Simulation summary

Ti at the Σ5 (001) twist grain boundary in fcc Rh, one solute atom per 0.72 nm² by RPBE (remark: only its sign in r2SCAN was checked against measurements) -> Rice-Wang strengthening energy per solute atom (positive = strengthening, negative = embrittling), solute in its most stable site on either fracture surface -0.18 eV
Ag substituting for Al at the Σ5 (310)[001] symmetric tilt grain boundary in NiAl with the CsCl structure, one segregated atom for every 0.78 nm² of boundary by r²SCAN (remark: not checked against measurements; the host has moments that may be an artifact) -> Rice-Wang strengthening energy per solute atom (positive = strengthening, negative = embrittling), solute in its most stable site on either fracture surface -0.47 eV, change in the Griffith work of interfacial separation due to the solute (most stable site on either fracture surface) -0.10 J/m^2, segregation energy at the free surface for the solute in its preferred site on either fracture surface, zero at a substitutional site in bulk NiAl (negative = segregates) -1.17 eV
Co impurity at the fcc-Cu Σ13(510)[001] STGB, one segregated atom for every 0.98 nm² of boundary by r²SCAN (remark: only its sign was checked against measurements) -> Rice-Wang strengthening energy per solute atom (positive = strengthening, negative = embrittling), solute in its most stable site on either fracture surface 0.14 eV, change in the Griffith work of interfacial separation due to the solute (most stable site on either fracture surface) 0.02 J/m^2
N at the coincidence interface of Rh(111) with N-terminated WC-type TaN(0001), interfacial solute density of one atom per 1.00 nm², 16:13 surface cells in coincidence at 13.9°, TaN side strained by 1.5% and 1.5% by RPBE (remark: the same calculation in r2SCAN missed its lab check; an idealized interface, with no sites tried inside the TaN; the fracture surfaces are metastable) -> solute-induced change in the work of separation per solute atom in the Rice-Wang model, solute on the TaN side after fracture (negative = embrittling) -0.50 eV
Si segregating to the (21-31) twin boundary of hexagonal close-packed Ru, one segregated atom for every 0.93 nm² of boundary by r²SCAN (remark: only its sign was checked against measurements; the host has moments that may be an artifact) -> Rice-Wang embrittlement energy per solute atom, signed negative for embrittlers and positive for cohesion enhancers, solute not redistributed after cleavage -0.14 eV, ΔW_sep per unit area, no solute redistribution after cleavage -0.02 J/m^2
Mg at the Σ5 (001) twist grain boundary in bcc Mo, one solute atom per 0.99 nm² by RPBE (remark: only its sign in r2SCAN was checked against measurements) -> Rice-Wang strengthening energy per solute atom (positive = strengthening, negative = embrittling), solute in its most stable site on either fracture surface -1.70 eV
Si-site C at the (011) twin boundary in NiSi (MnP structure type), one segregated atom for every 0.66 nm² of boundary by r²SCAN (remark: not checked against measurements) -> Rice-Wang strengthening energy per solute atom (positive = strengthening, negative = embrittling), solute in its most stable site on either fracture surface -0.71 eV, change in the Griffith work of interfacial separation due to the solute (most stable site on either fracture surface) -0.17 J/m^2, segregation energy at the free surface for the solute in its preferred site on either fracture surface, zero at a substitutional site in bulk NiSi (negative = segregates) -1.06 eV
tungsten substituted for silicon at the (112)[1-10] symmetrical tilt grain boundary in C11b-structured MoSi₂, one segregated atom for every 0.82 nm² of boundary by PBEsol (remark: not checked against measurements) -> Rice-Wang embrittlement energy per solute atom, signed negative for embrittlers and positive for cohesion enhancers, solute not redistributed after cleavage 0.26 eV
Ti at the coincidence interface of Cu(001) with TiN(001), one solute atom per 0.83 nm², matched at 13:9 surface cells, rotated by 33.7°, TiN strained by 1.5% and 1.5% by PBEsol (remark: the same calculation in r2SCAN missed its lab check; an idealized interface, with no sites tried inside the TiN) -> ΔW_sep per solute atom (Rice-Wang), solute on the Cu fracture surface, negative for embrittlement 1.36 eV
interstitial H at the Σ5 (210)[001] symmetric tilt grain boundary in fluorite NiSi2, one solute atom per 1.30 nm² by PBEsol (remark: not checked against measurements; the cut leaves faces that lie above the crystal's plain ones) -> Rice-Wang embrittlement energy per solute atom, signed negative for embrittlers and positive for cohesion enhancers, solute not redistributed after cleavage -0.37 eV
substitutional Cl on Si sites at the WSi₂(110)/TiN(111) interface (tetragonal WSi₂, Ti-terminated TiN), interfacial solute density of one atom per 0.71 nm², 4:9 surface cells in coincidence at 0.2°, TiN side strained by 1.2% and 0.4% by r²SCAN (remark: this method missed its lab check; an idealized interface, with no sites tried inside the TiN; the conductor would break within itself first) -> solute-induced change in the work of separation per solute atom in the Rice-Wang model, solute on the TiN side after fracture (negative = embrittling) -5.02 eV, change in Griffith work of interfacial separation due to the solute, per unit area, solute on the TiN free surface after cleavage -1.13 J/m^2
S on the Ti site at the (113) twin boundary in C54 TiSi₂, A = 0.72 nm² per solute, unit cell set with c > b > a by r²SCAN (remark: not checked against measurements; the fracture surfaces are metastable) -> Rice-Wang strengthening energy per solute atom (positive = strengthening, negative = embrittling), solute in its most stable site on either fracture surface -2.55 eV, change in the Griffith work of interfacial separation due to the solute (most stable site on either fracture surface) -0.57 J/m^2, segregation energy at the free surface for the solute in its preferred site on either fracture surface, zero at a substitutional site in bulk TiSi₂ (negative = segregates) -4.84 eV
substitutional Ni on the Al site at the Σ5 (210)[001] symmetric tilt grain boundary in L1₂-ordered Al₃Sc, one segregated atom for every 1.12 nm² of boundary by r²SCAN (remark: not checked against measurements) -> Rice-Wang strengthening energy per solute atom (positive = strengthening, negative = embrittling), solute in its most stable site on either fracture surface 1.09 eV, change in the Griffith work of interfacial separation due to the solute (most stable site on either fracture surface) 0.16 J/m^2, segregation energy at the free surface for the solute in its preferred site on either fracture surface, zero at a substitutional site in bulk Al₃Sc (negative = segregates) 0.13 eV
carbon at the coincidence-lattice interface between Mo(110) and bcc Ta(110), areal solute density 1/0.63 nm⁻², commensurate 9:8 surface cells, θ = 19.5°, ε(Ta) = 1.1%, 1.1% by PBEsol (remark: the same calculation in r2SCAN missed its lab check; an idealized interface, with no sites tried inside the Ta; an atom of the conductor has entered the other material) -> ΔW_sep per solute atom (Rice-Wang), solute on the Ta fracture surface, negative for embrittlement -1.38 eV
interstitial O at the coincidence interface of Al₃Sc(111) with N-terminated WC-type TaN(0001), interfacial solute density of one atom per 0.87 nm², 1:4 surface cells in coincidence at 0°, TaN side strained by -1.6% and -1.6% by RPBE (remark: the same calculation in r2SCAN missed its lab check; an idealized interface, with no sites tried inside the TaN; the fracture surfaces are metastable; the conductor would break within itself first) -> solute-induced change in the work of separation per solute atom in the Rice-Wang model, solute on the Al₃Sc side after fracture (negative = embrittling) -0.62 eV
Co at the Σ3 (111)[1-10] symmetric tilt grain boundary of bcc Nb, one segregated atom for every 0.76 nm² of boundary by RPBE (remark: only its sign in r2SCAN was checked against measurements; a lower structure of the clean boundary exists) -> Rice-Wang strengthening energy per solute atom (positive = strengthening, negative = embrittling), solute in its most stable site on either fracture surface 0.51 eV